DFT results

r2SCAN ΔSCF on r2SCAN+rVV10 geometries run on bare monoclinic-phase HfO2 (001) substrate, surface Hf atom (bonded to 4 O, and to 2 Cl of the adsorbate; 0.5 Å below the adsorbate-free surface's top heavy atom) beside intact adsorbed Cl2, surface concentration Γ = 0.95 nm⁻² (remark: its lab check passed, but had no case like this; the surface is metastable, as it has a lower form; partly dissociated, with a bond stretched by over 18%; its calibration, in a metal, may not carry over; at best metastable, as a reacted form is lower; a bond of the surface opens; less sure for a transition metal in a compound) finished: core-level Hf 4f7/2 binding energy (from the vacuum level of the adsorbate-free surface, calibrated to one measured line) = 22.29 eV